Simulation summary

elpasolite K2NaCuF6 / DFT-r2SCAN / site magnetic moment (max.) 1.22 Bohr magnetons / volume magnetization μ_0M 0.00 T / magnetic energy difference ΔE = E_other − E_FM (lowest-energy other order) -3 meV per magnetic atom
orthorhombic Na4TlCl5 (space group Cmcm) / r²SCAN+rVV10 / volume per atom 23.6 Å³/atom
CaHf3Se6Cl2 (space group R-3m) / r²SCAN+rVV10 / crystal density 6.01 g/cm^3 / decomposition energy (negative if stable) 27 meV/atom / energy of cohesion 5.26 eV atom⁻¹
trigonal BaP2N4 (space group P-31m) / DFT-PBE / crystal density 4.49 g/cm^3 / decomposition energy (negative if stable) 4 meV/atom / energy of cohesion 5.10 eV atom⁻¹
tetragonal Be4OF6 (space group P42/nmc) / r²SCAN+rVV10 / crystal density 2.70 g/cm^3 / decomposition energy (negative if stable) 51 meV/atom / energy of cohesion 5.54 eV atom⁻¹
orthorhombic LiMg2AlTe4 (space group Pmn21) / HSEsol / volume per atom 31.3 Å³/atom
orthorhombic EuPdGa2 (space group Cmcm) / DFT-r2SCAN / crystal density 8.14 g/cm^3 / decomposition energy (negative if stable) 34 meV/atom / energy of cohesion 3.70 eV atom⁻¹ / DOS at the Fermi level 0.75 per eV per atom
AuScO2 (space group P63/mmc) / DFT-HSE06 / theoretical direct band gap 2.97 eV
rhombohedral CaNbN2 (space group R-3m) / DFT-r2SCAN / net magnetization 0.00 μ_B/atom
monoclinic Be6Al2O9 (space group Cm) / r²SCAN+U / modulus of elasticity in shear 101 GPa / elastic modulus (E) 252 GPa
monoclinic MnFeSe2 (space group Cm) / DFT-HSE06 / theoretical VBM–CBM gap 2.66 eV
orthorhombic CsTl2F3 (space group Cmcm) / HSEsol / formation enthalpy -1.97 eV atom⁻¹
SmTl3 (space group Pm-3m) / DFT-r2SCAN / crystal density 11.72 g/cm^3 / decomposition energy (negative if stable) -50 meV/atom / DOS at the Fermi level 0.45 per eV per atom
cubic double perovskite La2CoMnO6 / DFT-PBE / formation enthalpy -2.41 eV atom⁻¹
CdMn3S4 (space group I-42m) / DFT-r2SCAN / theoretical VBM–CBM gap 2.19 eV
trigonal MgBe2As2 (space group P-3m1) / DFT-PBEsol / temperature coefficient of the bandgap dE_g/dT around 300 K, excluding thermal expansion -0.075 meV/K / electronic part of the relative permittivity from the PBEsol functional 12 / PBEsol static relative permittivity ε_r 20.9 / average polar phonon energy (PBEsol) 39 meV